Computed values

monoclinic MgO₂Zn in Cm, Cm chemical order, 44% hetero-pairs by revPBE (remark: doubtful: it includes the strain energy of another functional's geometry) -> energy per atom referenced to the Cm-ordered phase with 56% unlike pairs 1.887 meV/atom
monoclinic AlGaN₂ in Cm, Cm chemical order, 44% hetero-pairs by DFT-r2SCAN (remark: doubtful: it includes the strain energy of another functional's geometry) -> energy per atom referenced to the Cm-ordered phase with 56% unlike pairs 2.837 meV/atom
monoclinic As₂GaIn in Cm by DFT-PBE (remark: doubtful: it includes the strain energy of another functional's geometry) -> energy per atom referenced to the Cm-ordered phase with 56% unlike pairs 10.19 meV/atom
monoclinic AlGaSb₂ in Cm, Cm chemical order, 39% hetero-pairs by SCAN (remark: doubtful: it includes the strain energy of another functional's geometry) -> energy per atom referenced to the Cm-ordered phase with 56% unlike pairs -0.829 meV/atom